DFT results

## orthorhombic GeSiO4 [Cmmm, #65], -1% biaxial strain in the (001) plane
HSE06+BSE results
refractive index at 589 nm with excitons: 1.923

## orthorhombic calcium orthostannate (Ca2SnO4) [Pbam, #55]
r²SCAN+D3(BJ)-ATM results
mean electronic relative permittivity: 3.660
long-wavelength refractive index (mean over directions): 1.913

## trigonal ZrSnPtS6 [P3m1, #156]
rVV10 results
formation energy: -0.88 eV/atom

## Ti3N4 [C2/m]
GGA-PBEsol results
remark: doubtful: the gap is so narrow that the bands may be inverted
electron effective mass: 0.49 m_e